Q: What does optB88-vdW//r²SCAN+rVV10 give for TaCl5 adsorbed on bare W(110) slab (1.13 nm² of surface per supercell) (remark: not checked against measurements)?
A: The energy change on adsorption of the intact molecule (negative if bound) is -3.92 eV.

Task: estimate the ωB97M-V//PBE0-D3(BJ) result for the gas-phase reaction Ta(NtBu)(OH)3 → Ta(NtBu)(OH)2 + OH (remark: not checked against measurements).
Answer: bond dissociation enthalpy at 298 K 519.8 kJ/mol, ΔG$_r$ at 298 K and 1 bar 463 kJ/mol, ΔG$_r$ at 500 K and 1 bar 425 kJ/mol and ΔG$_r$ at 700 K and 1 bar 388 kJ/mol

Task: estimate the DD-r²SCAN result for F on O's site in HfZrO4 (Pc) (an ordered alloy, in its lowest form at each charge) (remark: not checked against measurements).
Answer: relaxation volume at charge -1, Fermi level at the top of the valence band 4.4 Å³, ΔV$_{rel}$ (q = -1, E$_F$ = E$_C$) 2.3 Å³, dE_f/dε_∥ ((001) biaxial strain, tension positive, charge state -1, E$_F$ = E$_{VBM}$) 12 meV/% and rate of change of formation energy with axial tensile strain, stress applied along [100] only, charge -1, electron chemical potential at the valence band maximum 27 meV/%

Task: estimate the r²SCAN+rVV10 result for an unsupported (-111) nanosheet comprising 5 cationic layers of m-HfO$_2$ (P21/c) (biaxially strained by +1.5%, no adsorbates) (remark: not checked against measurements; the k-mesh can miss a band edge).
Answer: ionization energy averaged over both surfaces 6.78 eV, electron affinity averaged over both surfaces 2.52 eV and calculated energy band gap (counting any surface states) 4.26 eV